Fm-3m KCl(100) on Fd-3m Si(100) / HSE06 (remark: this method missed its lab check) / conduction band offset Ec(film) − Ec(substrate): 1.87 eV
film of cubic CdS(110) on AlAs(110) / HSE06 (remark: this method missed its lab check) / conduction band offset Ec(film) − Ec(substrate): -0.96 eV
film of CuAlS₂(110) on CuGaS₂(110) / r2SCAN+rVV10 (remark: this method missed its lab check) / conduction band offset Ec(film) − Ec(substrate): 0.76 eV
film of CuAlTe₂(110) on CuGaTe₂(110) / r2SCAN+rVV10 with HSE06 band edges (remark: this method missed its lab check) / conduction band offset Ec(film) − Ec(substrate): 0.62 eV
film of PtAs₂(100) on RbSmO₂(0001) / r2SCAN+rVV10 with HSE06 band edges (remark: 4f levels left out) / conduction band offset Ec(film) − Ec(substrate): -3.92 eV
F-43m GaAs(110) on F-43m ZnSe(110) / r2SCAN+rVV10 with HSE06 band edges (remark: this method missed its lab check) / conduction band offset Ec(film) − Ec(substrate): -0.01 eV [experiment: the interface of GaAs with ZnSe: conduction band offset 150 meV (ZnSe's edge is the higher, film, MBE ZnSe on n-type GaAs; varies with growth conditions, tunable pump photoreflectance)]
film of CuInSe₂(110) on CuAlTe₂(110) / HSE06 (remark: this method missed its lab check) / conduction band offset Ec(film) − Ec(substrate): -1.66 eV
F-43m InP(110) on F-43m BeTe(110) / r2SCAN+rVV10 with dielectric-dependent hybrid r2SCAN band edges (remark: this method missed its lab check) / conduction band offset Ec(film) − Ec(substrate): -1.23 eV
film of InAs(110) on CuGaTe₂(110) / r2SCAN+rVV10 (remark: this method missed its lab check) / conduction band offset Ec(film) − Ec(substrate): -1.06 eV
film of BeTe(100) on GaAs(100), fit 2 / r2SCAN+rVV10 with HSE06 band edges (remark: this method missed its lab check) / conduction band offset Ec(film) − Ec(substrate): 1.07 eV
film of ZnO(10-10) on rhombohedral Al₂O₃(01-12) / r2SCAN+rVV10 with HSE06 band edges (remark: this method missed its lab check) / conduction band offset Ec(film) − Ec(substrate): -4.19 eV
film of CuAlSe₂(110) on BeTe(110) / r2SCAN+rVV10 with HSE06 band edges (remark: this method missed its lab check) / conduction band offset Ec(film) − Ec(substrate): -0.58 eV
film of Ge(110) on AlAs(110) / r2SCAN+rVV10 (remark: this method missed its lab check) / conduction band offset Ec(film) − Ec(substrate): -0.13 eV [experiment: the interface of Ge with AlAs: conduction band offset 0.55 eV (AlAs's edge is the higher, 300 K)]
film of GaP(110) on AlP(110) / r2SCAN+rVV10 with dielectric-dependent hybrid r2SCAN band edges (remark: this method missed its lab check) / conduction band offset Ec(film) − Ec(substrate): 0.47 eV
film of InAs(100) on cubic CdS(100), fit 2 / HSE06 (remark: this method missed its lab check) / conduction band offset Ec(film) − Ec(substrate): -0.67 eV
film of cubic CdS(110) on InP(110) / r2SCAN+rVV10 with HSE06 band edges (remark: this method missed its lab check) / conduction band offset Ec(film) − Ec(substrate): -0.14 eV [experiment: the interface of CdS with InP: conduction band offset 0.56 eV (InP's edge is the higher)]